First-principles data

Task: estimate the r2SCAN+rVV10 result for a single Ir adatom on Ir(111) with 25% of the surface-layer atoms replaced by W (remark: the program warned about an electronic state; the added element's arrangement is assumed).
Answer: distance to the nearest W atom (at its lowest site) 2.35 Å, height above the clean surface's outermost atom (at its lowest site) 1.82 Å, Bader charge (at its lowest site) -0.32 e and magnitude of its Hirshfeld spin moment (at its lowest site) 0.00 μB

Task: estimate the r2SCAN+rVV10 result for wurtzite Al$_{0.75}$Sc$_{0.25}$N with 25% Ga on the cation sublattice (stress-free, one quasi-random Al24Sc12Ga12N48 cell).
Answer: lattice constant a 3.232 Å and lattice constant c 5.076 Å

Task: estimate the B2GP-PLYP-D3(BJ)//ωB97X-D3(BJ) result for the gas-phase dissociation GaMe3(OH2) → GaMe3 + H2O (remark: not checked against measurements).
Answer: bond dissociation energy at 0 K 0.38 eV

Task: estimate the LAK on r2SCAN geometries result for a Zn atom (bonded to 5 O; 3.23 Å from the defect) at an O vacancy holding one H (charge -1; as H on metal; the missing O was bonded to 2 Ga and 2 Zn; nearest metals Ga at 1.8 Å, Zn at 2.5 Å, Ga at 2.9 Å, In at 3.3 Å and Zn at 3.5 Å) in low-density amorphous InGaZnO$_{4}$ (5.24 g/cm³) (remark: such values missed their lab check; a learned potential made the glass; it may ionize in a larger cell; metals trap two of the electrons, and in HSE06 such forms are almost never as stable as charge +1; includes a lasting rearrangement of the glass).
Answer: quadrupole coupling C_Q of ⁶⁷Zn 14.1 MHz

Q: What does HSE06 (relaxed in HSE06) give for hydrogen interstitial (H_i) in amorphous In-Ga oxide with In:Ga = 2:1 (180-atom sample no. 3) (remark: a learned potential made the glass; not checked against measurements; the RPA puts such levels lower in energy)?
A: The transition level below conduction band (+1/-1, between each charge's most stable site, counting only the hydride at -1) is -1.20 eV and the transition level below conduction band (+1/-1, between each charge's most stable site) is -0.81 eV.

Q: What does transition-state theory on HSE06-D3(BJ)//r2SCAN+rVV10 give for the etch step (*O)3Si(OH) + HCOOH(g) → (*O)2Si(OCHO)(OH) + *OH (HCOOH breaking the Si-O back bond) on SiO$_{2}$ (amorphous, OH surface density 4.1/nm²) (at the Si that starts bonded to O at 1.59, O at 1.62, O at 1.64 and O at 1.65 Å, whose 1.62 Å bond breaks, 1.45 nm² cell) (remark: r2SCAN+rVV10 missed its lab check on barriers; one patch of a glass that a learned potential made; one site of one small amorphous model; the saddle may be that of another motion; the surface is metastable, as it has a lower form)?
A: The log10 of the rate of crossing the barrier in s⁻¹ (from the gas at 1 Torr, per free site, 250 °C) is -5.2, the log10 of the rate of crossing the barrier in s⁻¹ (from the gas at 1 Torr, per free site, 600 °C) is -2.5, the log10 of the rate constant of crossing the barrier in s⁻¹ (from the adsorbed state, 25 °C) is -12.6, the log10 of the rate constant of crossing the barrier in s⁻¹ (from the adsorbed state, 250 °C) is -1.9 and the log10 of the rate constant of crossing the barrier in s⁻¹ (from the adsorbed state, 600 °C) is 3.8.

Task: estimate the HISS result for a Si dangling bond (backed by two Si and one O) near the interface of SiO2 on Si(001) (model 3) (0.7 Å into the Si from interface 2, total charge +1, reaction: Si-H + H on an anion → bare Si + H2) (remark: one path at one site in one model; the H2 is bound to the site; the same calculation in HSE06 missed its lab check).
Answer: forward barrier 0.27 eV, reverse barrier 0.08 eV and reaction energy (final less initial state) 0.19 eV

Task: estimate the rev-vdW-DF2//r2SCAN+rVV10 result for a restructured amorphous Si$_{3}$N$_{4}$ surface bearing NH$_{2}$ and NH following uptake of 0.9 HF per nm² (1.16 nm² cell) (remark: a rebuilt layer, which a real surface needn't reach; one patch of a glass that a learned potential made).
Answer: shift of the vacuum level from the unmodified surface (against the potential deep in the slab) -0.18 eV

Q: What does DFT (LDA) give for wurtzite ZnO with 25% Be on the cation sublattice ((0001) film at 0% biaxial strain, one quasi-random Zn36Be12O48 cell) (remark: the same calculation in r2SCAN+rVV10 missed its lab check)?
A: The optical permittivity perpendicular to c is 4.21 and the optical permittivity along c is 4.30.

Task: estimate the r2SCAN+rVV10 result for AlMeCl2 adsorbed on hydroxylated monoclinic HfO2(-111), with 2.3 terminal OH and 2.3 bridging OH per nm² (coverage 0.76 per nm², intact) (remark: not checked against measurements; counts from the monomer, though the vapour can be largely dimers; a bond of the surface opens).
Answer: adsorption energy (negative if bound) -3.22 eV

Task: estimate the r2SCAN ΔSCF on r2SCAN+rVV10 geometries result for a surface O atom (bonded to 2 Al, and to Ir of the adsorbate; accepting an H bond from O; 0.1 Å below the adsorbate-free surface's top heavy atom) beside the adsorbed product of the step O-H* + Ir(acac)3 → O-Ir(acac)2* + Hacac on hydroxylated α-Al2O3(0001), with 15.3 bridging OH per nm² (coverage 0.73 per nm²) (remark: its lab check passed, but had no case like this; the product may have lower forms).
Answer: core-level O 1s binding energy (from the vacuum level of the adsorbate-free surface, calibrated to one measured line) 533.45 eV, core-level O 1s binding-energy shift (relative to the substrate's own line) -0.79 eV, initial-state part of the O 1s shift (relative to the substrate's own line) -0.42 eV and final-state (screening) part of the O 1s shift (relative to the substrate's own line) -0.37 eV

Q: What does LAK on r2SCAN geometries give for a Zn atom (bonded to 5 O; 3.92 Å from the defect) at an O vacancy holding two H (charge 0; as two H on metals; the missing O was bonded to 2 In, 1 Ga and 1 Zn; nearest metals In at 2.1 Å, In at 2.1 Å, Ga at 2.3 Å, Zn at 2.8 Å and Ga at 3.3 Å) in amorphous In-Ga-Zn-O (In:Ga:Zn = 3:1:2) (remark: such values missed their lab check; a learned potential made the glass; includes a lasting rearrangement of the glass; the sign means little, as η is near 1)?
A: The quadrupole coupling C_Q of ⁶⁷Zn is 26.4 MHz.

Q: What does HSE06-D3(BJ)//r2SCAN+rVV10 give for the reaction Ge-H* + BCl3 → Ge-BCl2* + HCl on dimerized Ge(100)-(2×1) surface saturated with one H atom per dimer atom (1.28 nm² cell) (remark: r2SCAN+rVV10 missed its lab check on barriers)?
A: The activation barrier (from the adsorbed state) is 1.39 eV and the transition-state energy (relative to the separated reactants) is 0.97 eV.

Q: What does ωB97M-V/SMD//B3LYP-D4 give for the third transition state in the aqueous cleavage of the Si-N bond of Si(OH)3-NH2 (a cluster model of silicon nitride) by acid hydrolysis with H3O⁺ (3 further explicit waters, etchant at 1 mol/L, associative path; at this point: Si-N breaks)?
A: The Si-N Wiberg bond order (bond to the leaving group) is 0.20, the intrinsic atomic orbital charge on the central Si is 1.91 e and the intrinsic atomic orbital charge on the leaving N is -0.83 e.

Task: estimate the r2SCAN+rVV10 result for individual Au atom on a free-standing 1H-MoTe$_{2}$ monolayer in which O occupies one Te site of the upper Te plane (where it lands from below).
Answer: Bader charge of Au -0.23 e, Hirshfeld moment of Au 0.38 μB, net spin moment 1 μB and shortest Au-Te distance 2.83 Å

Task: estimate the harmonic transition-state theory on r2SCAN+rVV10//rev-vdW-DF2 result for scission of surface-bound Zn(C$_{2}$H$_{5}$)Cl into surface-bound ZnCl and C$_{2}$H$_{5}$ on Ni(111) (remark: the same calculation in rev-vdW-DF2 missed its lab check on barriers; only an estimate, as no saddle converged; a reactant or product has no intact minimum).
Answer: log10 of the backward rate constant in s⁻¹ (300 °C, per site at unit coverages) 6.8

Q: What does DFT-PBEsol give for the band of the antisymmetric deformation of CH3 bonded to Si (6 modes per cell) at the reacting site after the step C-H* + SiMe3(NMe2) → C-SiMe3* + HNMe2 on diamond(111) with each topmost C atom bonded to one H atom (0.9 nm² cell) (remark: not checked against measurements; the product may have lower forms)?
A: The infrared intensity (per cell, field normal to the surface) is 6.4 km/mol.

Task: estimate the r2SCAN+rVV10 result for Y in place of Hf at the 180° domain wall on (100) in polar orthorhombic (Pca21) HfO2 (with the tetragonal pattern kept and the polar layers in register, charge -1, defect at (0.5, 0, 0.5) of the non-polar parent's cell, one defect per 51 Å² of wall, wall moving with oxygen staying in its cation tetrahedron) (remark: not checked against measurements; depends on the cell's width).
Answer: barrier for the same area of wall without the defect 0.308 eV

Task: estimate the harmonic transition-state theory on RPBE//rev-vdW-DF2 result for the reaction Ru(dmbd)(CO)3* → Ru(CO)3* + dmbd* on Ru(0001) precovered with 5.0 O per nm² (1.59 nm² cell, dmbd: 2,3-dimethylbutadiene) (remark: the layer rearranges into a higher form than its reference, and a lower one may exist; a lower path may have been missed; only an estimate, as no saddle converged; may be too fast, as any rise to the separated fragments isn't counted; further bonds break past the saddle).
Answer: log10 of the forward rate constant in s⁻¹ (200 °C) -15.6, log10 of the forward rate constant in s⁻¹ (300 °C) -10.7, log10 of the forward rate constant in s⁻¹ (400 °C) -7.3 and log10 of the reaction probability per collision from the gas (300 °C, if the layer doesn't block it) -29.5

Q: What does PBE0-D3(BJ)//ωB97X-D3(BJ) give for the electron-impact fragmentation of IF$_{5}$ gas into the cation IF$_{4}$⁺ and the atomic anion F⁻ (remark: not checked against measurements)?
A: The thermochemical threshold energy at 0 K is 10.17 eV.

Q: What does r2SCAN+rVV10//rev-vdW-DF2 give for the reaction AlH(N(CH3)3)* → Al(N(CH3)3)* + H* on Al-terminated θ-CuAl2(001) (remark: the same calculation in rev-vdW-DF2 missed its lab check; the surface itself rearranges)?
A: The activation barrier from the adsorbed reactant is 0.51 eV.

Q: What does PBEsol ΔSCF on r2SCAN+rVV10 geometries give for an In atom (bonded to N and 2 C) of gaseous (bis(trimethylsilyl)amido)diethylindium (InEt2(hmds)) (isolated molecule) (remark: its lab check passed, but lacked some of these elements)?
A: The core-level In 3d5/2 binding-energy shift (relative to In bonded to 3 C in gaseous InMe3) is -0.29 eV.

Q: What does RPBE//rev-vdW-DF2 give for MoO$_{2}$(CH$_{3}$)I adsorbed on the Mo(110) surface (remark: the same calculation in rev-vdW-DF2 missed its lab check)?
A: The formation energy (against Mo(s), CH4(g), HI(g), H2O(g) and H2(g)) is -2.20 eV.

Q: What does RPBE give for the Σ53 (950)[001] symmetric tilt grain boundary in bcc Ta (remark: not checked against measurements; may depend on the cell's size)?
A: The work of separation is 3.35 J/m².

Task: estimate the DFT-PBEsol result for Hf$_{0.5}$Zr$_{0.5}$O$_{2}$ in the tetragonal P42/nmc structure with Ba replacing 3.12% of the cations, charge-balanced by vacancies on 1.56% of the O sites (clamped to the polar phase's (001) plane at 0% biaxial strain, in its own lowest orientation, one quasi-random Zr16Hf15BaO63 cell) (remark: not checked against measurements; the tetragonal cell is distorted, and is tetragonal only on average).
Answer: mean optical permittivity 5.30

Task: estimate the HSE06 on r2SCAN+rVV10 geometries result for Ba-doped polar orthorhombic ZrO$_{2}$ (Pca2₁) with Ba on 3.12% of cation sites and charge-compensating vacancies on 1.56% of O sites (clamped to the polar phase's (111) plane at 0% biaxial strain, in its own lowest orientation, one quasi-random Zr31BaO63 cell) (remark: not checked against measurements).
Answer: highest filled level relative to the polar Pca21 film's (aligned at the anions) 0.00 eV and lowest empty level relative to the polar Pca21 film's (aligned at the anions) 0.00 eV

Task: estimate the binary-encounter-Bethe (BEB) theory on Hartree-Fock orbitals with an ωB97M-V threshold result for gaseous HfCl(NMe2) (name: chloro(dimethylamido)hafnium) (remark: not checked against measurements; Hartree-Fock's electronic state may differ from DFT's; the spin-orbit correction may lower a closed shell slightly too much).
Answer: peak total electron-impact ionization cross section 15.8 Å² and electron energy at the peak of the ionization cross section 68 eV

Task: estimate the r2SCAN on HSE06 geometries result for Mg on the Si site (Mg$_{Si}$) in 4H-SiC [P6$_{3}$mc, No. 186] (4H polytype, charge -1, spin 1/2, on the quasi-cubic site of Si, about Cs symmetry, nucleus: C with 4 Si at 1.88 to 1.89 Å, 2.97 Å from the atom with the most spin, mean of 2 alike) (remark: in a test radical the isotropic part was over 25% off the all-electron value).
Answer: isotropic ¹³C hyperfine coupling a 3.26 MHz and axial ¹³C hyperfine coupling b (A∥ = a + 2b) 1.77 MHz

Task: estimate the HSE06 on r2SCAN+rVV10 geometries result for wurtzite ZnO with 50% Mg on the cation sublattice ((0001) film at +2% biaxial strain, one quasi-random Zn24Mg24O48 cell, uniform polarization reversal through the layered hexagonal structure).
Answer: calculated band gap (at the transition state) 3.9 eV

Q: What does optB88-vdW//r2SCAN+rVV10 give for tetrakis(dimethylamido)hafnium adsorbed on a full inhibitor layer of methanethiol (bound by MeSH → CH3S* + ½ H2; 8.1 per nm²) on bare W(110) surface (1.48 nm² cell) (remark: not checked against measurements)?
A: The molecular adsorption energy (negative if bound) is -0.94 eV.

Q: What does scalar-relativistic r2SCAN give for a neutral He atom interacting with a neutral Nb atom in vacuum (lowest electronic state found, classical scattering by the repulsive part of the potential, by centre-of-mass energy) (remark: not checked against measurements)?
A: The momentum-transfer cross section (at 100 eV) is 1.64 Å², the momentum-transfer cross section (at 300 eV) is 0.816 Å², the momentum-transfer cross section (at 1000 eV) is 0.320 Å² and the momentum-transfer cross section (at 3000 eV) is 0.110 Å².

Task: estimate the DD-PBE0 on HSE06 geometries result for the In-In pair (In$_{Si}$–In$_{Si}$) in diamond cubic Si [Fd$\bar{3}$m, No. 227] (charge -1, spin 1/2, about D3d symmetry, nucleus: Si with 4 Si at 2.34 to 2.37 Å, 3.71 Å from the atom with the most spin, mean of 6 alike).
Answer: net spin on the atom (in its Voronoi cell) 0.026 electrons